Computed values

tetragonal Al₅Cu₄Ni [P4/mmm] | PET-OMat-S (machine-learned potential) | enthalpy of formation -0.28 eV per atom